Calculated properties

Within LAK on r2SCAN geometries, a Zn atom (neighbours O at 1.90, 1.99, 2.01 and 2.06 Å; nearest metal Ga at 2.73 Å; 2.07 Å from the defect) at an O vacancy (charge +2; the missing O was bonded to 1 In and 3 Zn; nearest metals Zn at 2.1 Å, In at 2.2 Å, Zn at 2.7 Å, Zn at 2.8 Å and Ga at 3.3 Å) in low-density amorphous InGaZnO4 (5.53 g/cm³) (remark: such values missed their lab check; a learned potential made the glass) is found to have a QCC C_Q for Zn-67 of -23.6 MHz and an EFG asymmetry parameter η of 0.53.